DFT results

| crystal | space group | functional | remark | formation energy per atom [eV atom⁻¹] |
|---|---|---|---|---|
| PtGe3Se2Te2 | C2/m | DFT-PBE | doubtful: it includes the strain energy of another functional's geometry | -0.07 |
| Fe6AuSn4 | No. 166 | PET-OMat-S (machine-learned potential) | - | 0.15 |
| Sn3Si5 | No. 35 | DFT (LDA) | doubtful: it includes the strain energy of another functional's geometry | 0.14 |
| NaLiY2S4 | No. 8 | DFT-PBEsol | - | -1.89 |
| Cs2CuAlI6 | No. 225 | DFT-PBEsol | doubtful: it includes the strain energy of another functional's geometry | -1.04 |
| Mg3In2O5F2 | No. 139 | DFT-PBEsol | - | -1.96 |
| Y2ZnO4 | R3m | TPSS | doubtful: it includes the strain energy of another functional's geometry | -2.88 |
| HgMnAl4Se8 | No. 216 | PET-OMat-S (machine-learned potential) | not the ground state | -0.68 |
| Mo2Pt3 | No. 164 | vdW-DF-C09 | doubtful: it includes the strain energy of another functional's geometry | 0.07 |
| Cs2Tl2BrCl5 | No. 107 | DFT-PBE | doubtful: it includes the strain energy of another functional's geometry | -1.34 |
| La2Sc2GeSi | No. 107 | DFT-PBEsol | - | -0.69 |
| GaAlO3 | No. 161 | RPBE | doubtful: it includes the strain energy of another functional's geometry | -2.19 |